First-principles data

BiSb3Se4Te2 (#6), isolated sheet, 1-layer slab by PBE+D3(BJ) → mean electron effective mass 0.10 electron masses
CdInAlO4 (R3m) by PW91 → mean electron effective mass 0.21 electron masses
W2MoS5Se (#8), isolated sheet, 1-layer slab by GLLB-SC → mean electron effective mass 0.37 electron masses
Be2CdZnSe4 (#8) by revPBE+D3 → mean electron effective mass 0.18 electron masses
SnSSe (#6) by r2SCAN+D3(BJ) → mean electron effective mass 0.55 electron masses
In2Ga3AlAsP5 (Cm) by PBEsol → mean electron effective mass 0.12 electron masses
SnGeSi6C8 (#8) by GFN1-xTB (tight binding) (remark: doubtful) → mean electron effective mass 0.44 electron masses
Zr2SiGeO8 (Pmmm) by r2SCAN → mean electron effective mass 0.43 electron masses
WAsBr (#186) by r2SCAN+D3(BJ) → mean electron effective mass 0.51 electron masses
Bi2InSbS6 (#8) by PBE+D3(BJ) → mean electron effective mass 0.26 electron masses
MgTaNbO6 (#102) by PBE → mean electron effective mass 1.36 electron masses
Sb2NbAsO10 (Amm2) by LDA → mean electron effective mass 0.44 electron masses